Computed values

Formula  Symmetry  Case  Method  Remark  Surface energy [J/m²]
monoclinic Ba<sub>2</sub>Tm<sub>2</sub>Zn<sub>8</sub>O<sub>13</sub>  #8  (010) face  r2SCAN meta-GGA  -  1.20
scheelite-type silver perrhenate  -  (213) face  r2SCAN+rVV10  -  0.45
AlSb2Te  P4/mmm  (102) surface  r2SCAN+rVV10  -  0.46
hexagonal LaNi<sub>4</sub>Cu  #187  (11-20) face  r2SCAN meta-GGA  -  1.79
monoclinic Ba<sub>2</sub>Cu<sub>2</sub>ThSe<sub>5</sub>  #12  (31-1) face  r2SCAN+rVV10  -  0.56
PdV2O6  C2/c  (021) surface  r2SCAN+U  -  0.42
monoclinic MnSn(PO<sub>4</sub>)<sub>2</sub>  #11  (010) face  r2SCAN+U  -  0.57
rhombohedral Na<sub>3</sub>NdBr<sub>6</sub>  #146  (10-17) face  r2SCAN+rVV10  -  0.27
Ti4MoTe4  I4/m  (210) surface  r2SCAN+rVV10  -  0.54
rhombohedral MgPt<sub>3</sub>Ga<sub>3</sub>  #148  (10-11) face  r2SCAN meta-GGA  -  1.31
orthorhombic LaIrCu  #74  (013) face  r2SCAN meta-GGA  -  1.15
hexagonal V<sub>3</sub>C  #182  (21-31) face  r2SCAN meta-GGA  -  2.96
hexagonal CaNiZn  #189  (11-21) face, non-spin-polarized  r2SCAN meta-GGA  -  0.91
Cu2CdSnTeS3  Cm  (010) surface  r2SCAN meta-GGA  -  0.50
CaMg5Bi4  P-3m1  (10-12) surface  r2SCAN+rVV10  -  0.49
Sc2TlC  P63/mmc  (10-11) surface  r2SCAN+rVV10  -  1.49
cubic Sc<sub>3</sub>In<sub>5</sub>O<sub>12</sub>  #230  (100) face  r2SCAN meta-GGA  perhaps lowered by a distortion  0.63
L12 Fe3Ga  Pm-3m  (100) surface  r2SCAN meta-GGA  -  2.22
hexagonal BaZn(BO<sub>3</sub>)F  #174  (0001) face  r2SCAN+rVV10  -  0.84
rhombohedral LiAg<sub>6</sub>F<sub>12</sub>  #148  (10-11) face  r2SCAN meta-GGA  -  0.36
orthorhombic SrCr<sub>2</sub>O<sub>4</sub>  #59  (201) face  r2SCAN meta-GGA  -  1.31
monoclinic Zr<sub>4</sub>Zn<sub>2</sub>O  #12  (20-1) face  r2SCAN meta-GGA  -  1.59
ScGaS3  Cmc21  (010) surface  r2SCAN+rVV10  -  0.14
orthorhombic NbW<sub>3</sub>Mo<sub>2</sub>  #74  (013) face  r2SCAN meta-GGA  -  3.44